DFT results

[r2SCAN meta-GGA] Pd5Pt4Ge4 (I4/m): nearest neighbours (Pt–Ge) = 2.49 Å, nearest neighbours (Pd–Ge) = 2.54 Å
[r2SCAN meta-GGA] Ag₅Br₂F₅ (P-1): field gradient Vzz (Br) = 25.6 ×10²¹ V/m², field gradient's asymmetry (Br) = 0.98, quadrupole coupling size (Br) = 191 MHz, highest NQR line (Br) = 110 MHz